DFT results

| crystal | symmetry | system | theory | result |
|---|---|---|---|---|
| Sb2SeS2 | - | sheet, +3% biaxial strain in its plane | LAK | VBM depth below vacuum 5.7 eV |
| Sn3S3Se2Te | P3m1 | +1.6% biaxial strain in the (0001) plane, other dimensions held | rev-vdW-DF2 | ΔE vs. the undeformed cell 4.700 meV per atom; mean in-plane normal stress in the tension-positive convention 1.872 GPa |
| Mo2Co3Si4 | Imm2 | - | MACE-MPA-0 (machine-learned potential) | E_form -0.3 eV per atom |
| TaCo6Ti5 | Cmmm | - | PBEsol | net magnetic moment μ 0.4 Bohr magnetons per atom |